Calculated properties

Formula & Space group & System & Theory & Result \\
\hline
bixbyite diindium trioxide & Ia$\bar{3}$ & Co$_{In}$, charge +1, spin 1/2, on the In site with 6 O at a mean 2.18 Å, about S6 symmetry, nucleus: In with 6 O at 2.14 to 2.23 Å, 6.35 Å from the atom with the most spin, mean of 6 alike & HSE06 & indium-115 quadrupole coupling constant eQV_zz/h -104 MHz; quadrupolar asymmetry parameter η$_Q$ 0.80; atomic spin population (Voronoi partitioning) 0.000 electrons \\
InGaZnO4 & P2/m & vacancy of In, Ga and Zn ordered in rows, charge -2, spin 1/2, on the In site with 6 O at a mean 2.19 Å, about Cs symmetry, nucleus: In with 6 O at 2.11 to 2.29 Å, 3.97 Å from the atom with the most spin, mean of 2 alike & DD-PBE0 on HSE06 geometries & indium-115 quadrupole coupling constant eQV_zz/h -139 MHz; atomic spin population (Voronoi partitioning) 0.000 electrons \\